Calculated properties

formula	space group	case	method	remark	result
SrRh₂B₂	Fddd	(010) surface plane, 7.0 Å film	r2SCAN	-	mean distance to the closest neighbouring atom 2.219 angstrom; z_max − z_min of the slab's atomic positions 5.626 angstrom; smallest interatomic separation 1.972 angstrom
MgAgInSe₂S	Cm	-	PET-OMat-S (machine-learned potential)	-	atomic volume 27.0 A^3/atom
Y5N	R-3m	(11-20) surface, 3.5 Å film	HSEsol	doubtful: it includes the strain energy of another functional's geometry	surface energy σ 1.17 J/m2
Ag₂Sn₃Se₈	C2/m	Al-for-Sn substitution (AlSn) (site 2 of 2), 1 in 6	r2SCAN	-	lattice parameter a 12.97 angstrom; b lattice parameter 7.563 angstrom; c lattice constant 6.915 angstrom; average of the 6 shortest interatomic distances from the doping site 2.578 angstrom; relative change in volume per atom -1.894 %
BaAg₂Al₂	P4/nmm	neutral Al antisite on the Ag site (AlAg) (5-fold site), 30-atom cell	vdW-DF-C09	-	electronic density of states near the Fermi level (within about 0.4 eV) 0.553 states/eV per atom
KLiNb2O6	R3	-	SevenNet-0 (machine-learned potential)	-	atomic volume 15.7 A^3/atom
Ca₃Ni₄Cu₄	I4̄2m	Fe-for-Cu substitution (FeCu), 1 in 12	PET-OMat-S (machine-learned potential)	-	substitutional energy 0.73 eV
Ir₈Rh	I4/mmm	(100) surface plane, 8.1 Å film	HISS	doubtful: it includes the strain energy of another functional's geometry	surface energy σ 3.54 J/m2
Sr₂CaMg₃	-	thin (110)-oriented layer, about 9 Å thick (on the ordered crystal's own axes)	PBEsol	-	calculated electronic band gap 0.00 eV
Ti₃AlB₄	Pmmm	neutral B antisite on the Al site (BAl), 32-atom cell	r2SCAN	-	maximum displacement of a host atom from its unrelaxed position 0.100 angstrom
Sc5Te3	P-31m	Lu substituting for Sc (5-fold site), 1 in 30	HSE06	-	substitutional energy 0.07 eV
SrSiAs₂	I4̄2d	(110) surface plane, 7.5 Å film	N12-SX	-	calculated lowest direct band-gap energy E_dir 2.001 eV